Computed values

RPBE//rev-vdW-DF2 predicts that Al(CH<sub>3</sub>)<sub>2</sub> on Al<sub>3</sub>Sc(111) (Al/Sc termination) precovered by N,N′-dimethylacetamidinate at 2.5 per nm² (2.03 nm² cell, Me-amd: N,N'-dimethylacetamidinate) (remark: the same calculation in rev-vdW-DF2 missed its lab check on clean surfaces) has a formation energy (against Al(s), CH4(g) and H2(g)) of 2.29 eV.
r2SCAN+rVV10//rev-vdW-DF2 predicts that the reaction 1/3 ScSi(s) + SiH3Cl(g) → 1/3 ScCl3(s) + 4/3 Si(s) + 3/2 H2(g) (remark: not checked against measurements) has an electronic reaction energy of -1.18 eV, a reaction free energy with each gas at 1 bar (200 °C) of -1.29 eV, a reaction free energy with each gas at 1 bar (300 °C) of -1.30 eV and a reaction free energy with each gas at 1 bar (400 °C) of -1.32 eV.
r²SCAN predicts that an O atom (bonded to 3 Ga at 1.82 to 1.98 Å) in amorphous In-Ga-Zn-O (In:Ga:Zn = 1:4:1) (melt-quench model no. 3, without defects) (remark: such values missed their lab check; a learned potential made the glass) has a quadrupole coupling C_Q of ¹⁷O of 5.00 MHz and a field-gradient asymmetry η of 0.56.
optB88-vdW on rev-vdW-DF2 geometries gives an ordered monolayer of the phosphonic acid C12H27O3P (R-PO(OH)2 → RPO3H* + H*, R = dodecyl, H* on a surface anion) on bare (110)-oriented RuO<sub>2</sub> surface (coverage 5.1 molecules nm⁻², 2 per surface cell) (remark: this kind of calculation missed its lab check; r2SCAN+rVV10's magnetism here may be an artefact; such changes were mostly too negative; noisy by about 0.05 eV; not every molecule is bonded to the surface; protons moved, so the layer isn't quite the equation's product; without spin, though the layer may be magnetic) a change in work function on coating of -0.68 eV.
r2SCAN+rVV10 gives the ligand transfer F* + Al(CH3)3 → CH3* + AlF(CH3)2, which hands CH3 to a top Al atom (originally bonded to 2 O and 2 F; already with 1 CH3 in place of as many F) on (0001) surface of fluorinated α-Al<sub>2</sub>O<sub>3</sub>, 10.2 F atoms/nm² (simulation cell with a 1.37 nm² cross-section parallel to the surface) (remark: the saddle may be that of another motion; the starting surface has a lower form) a Bader charge of the reacting F atom at the transition state of -0.93 e and a Bader charge of the reacting C atom at the transition state of -0.74 e.
TASK gives B_i near the a-Al<sub>2</sub>O<sub>3</sub>/a-InGaZn<sub>4</sub>O<sub>7</sub> interface (1.2 Å from interface 1 in a-InGaZn<sub>4</sub>O<sub>7</sub>, bonded to 3 O for q = +3 and to 3 O for q = +1) (remark: one site in one model; includes a wider rearrangement of the stack; not converged with the cell's size; its depth differs with its charge; the same calculation in HSE06 missed its lab check) an effective correlation energy U (charge +2) of -2.68 eV.
r2SCAN on PBEsol geometries predicts that Ge solute substituting for Rh at the edge dislocation with Burgers vector 1/2⟨110⟩ in Rh (Fm-3m, #225) (b = 1/2⟨110⟩, line direction ⟨112⟩, slip plane (111), defect spacing of 9.3 Å along the line) (remark: this method missed its lab check in other metals) has a binding energy to the dislocation (positive if they attract) of 0.43 eV.
RPBE ΔSCF on r2SCAN+rVV10 geometries gives a Sn atom (bonded to 4 N, and to 2 Cu of the surface) of intact adsorbed Sn(NMe2)4 on bare Cu(111) (coverage 0.67 per nm²) (remark: its lab check passed, but had no case like this; partly dissociated, with a bond stretched by over 18%; its calibration, in a metal, may not carry over; at best metastable, as a reacted form is lower) a core-level Sn 3d5/2 binding energy (from the Fermi level, calibrated to one measured line) of 485.06 eV.
transition-state theory on ωB97M-V//r2SCAN+rVV10 predicts that the reaction H2O(g) + Cl* → OH* + HCl(g) (exchange with a surface group; the molecule's H atom bonds to the surface group's Cl atom, and the rest of the molecule stays on the surface) at a surface Al atom on otherwise uncovered (10-10) surface of AlN (H bonded to a neighbouring N, A = 1.23 nm² per cell) (remark: not checked against measurements; a barrierless path may exist; the products lie above the transition state; the saddle may be that of another motion) has a log10 of the rate of crossing the barrier in s⁻¹ (from the gas at 1 Torr, per free site, 1100 °C) of 2.0, a log10 of the rate of crossing the barrier in s⁻¹ (from the gas at 1 Torr, per free site, 1350 °C) of 2.2 and a log10 of the rate of crossing the barrier in s⁻¹ (from the gas at 1 Torr, per free site, 1600 °C) of 2.4.
G0W0@ωB97X-D3(BJ)//ωB97X-D3(BJ) predicts that gaseous ZrMeCl3 (name: trichloro(methyl)zirconium) (remark: not checked against measurements) has a binding energy of occupied level 7 (counted from the highest, with levels of like energy grouped) of 14.6 eV, a binding energy of occupied level 8 (counted from the highest, with levels of like energy grouped) of 22.2 eV, a binding energy of occupied level 9 (counted from the highest, with levels of like energy grouped) of 24.6 eV and a binding energy of occupied level 10 (counted from the highest, with levels of like energy grouped) of 38.4 eV.
ωB97M-V/SMD//B3LYP-D4 gives the first TS on the Ta–O cleavage pathway for F⁻ attack on the Ta<sub>2</sub>O<sub>5</sub> model cluster TaO(OH)<sub>2</sub>-OTaO(OH)<sub>2</sub> in aqueous solution (no further explicit waters, etchant at 1 mol/L, a path on which the metal first binds the new group; at this point: Ta-F forms) a Ta-O Wiberg bond order (bond to the leaving group) of 0.84, an intrinsic atomic orbital charge on the central Ta of 1.98 e, an intrinsic atomic orbital charge on the leaving O of -0.84 e and a Ta-F Wiberg bond order (forming bond) of 0.07.
RPBE on r2SCAN geometries predicts that one impact of a neutral 50 eV Ar atom on amorphous SiO2 with 1.4 free OH per nm² (incident along the normal, aimed at a point 0.1 Å from the highest Si atom, on a line that passes 1.28 Å from O at the top and 1.96 Å from H 0.1 Å above the top, slab at 0 K, at the moment of the greatest force on the projectile) (remark: not checked against measurements; one trajectory, not a mean; a learned potential made the glass) has a potential energy (relative to the slab at rest and the projectile far away) of 24.65 eV.
r²SCAN gives a Ga atom (bonded to 4 O; 2.96 Å from the defect) at interstitial H (charge -1; as a hydroxyl; nearest metals Zn at 2.5 Å, Ga at 2.5 Å, Zn at 2.6 Å, Ga at 2.7 Å and Zn at 2.8 Å) in amorphous GaZnO_x (Ga/Zn = 1/2) (remark: not checked against measurements; a learned potential made the glass; it may ionize in a larger cell; metals trap two of the electrons, and in HSE06 such forms are almost never as stable as charge +1; without the cell's charged background, about 0.2 eV higher per unit of positive charge; with the core hole its sign may differ) an initial-state Ga 1s binding-energy shift (relative to its element's mean in the defect-free film) of -0.04 eV and an initial-state Ga 1s binding-energy shift (relative to the same atom without the defect) of -0.23 eV.
ωB97M-V/SMD//B3LYP-D4 gives the second intermediate in the aqueous oxidation of the Ge-Si bond of GeH(OH)2-SiH3 (a cluster model of SiGe) by H2O2 with F⁻ (3 further explicit waters, etchant at 1 mol/L, its parts already together, multistep oxidation; at this point: with the bond broken and nothing in its place) an intrinsic atomic orbital charge on the central Ge of 0.46 e and an intrinsic atomic orbital charge on the leaving Si of 1.07 e.
r2SCAN on HSE06 geometries predicts that Sc on Ga's site next to a vacancy of Ga in wurtzite GaN (P63mc) (charge -2, spin 1/2, about C1 symmetry, nucleus: N with 3 Ga at 1.92 to 1.93 Å, with the most spin) has a quadrupole coupling eQVzz/h of ¹⁴N of 3.62 MHz and a net spin on the atom (in its Voronoi cell) of 0.793 electrons.
r²SCAN gives an O vacancy adjacent to 2 La atoms substituted for 2 Hf atoms near the monoclinic HfO<sub>2</sub>(001)–amorphous SiO<sub>2</sub> interface (0.2 Å from interface 1 in m-HfO<sub>2</sub>) (remark: one site in one model; shallow levels aren't counted; the defect moves or rebonds away from this site) a stable charge with the Fermi level at the VBM of monoclinic HfO2 of 0.00 e and a stable charge with the Fermi level at the CBM of monoclinic HfO2 of -2 e.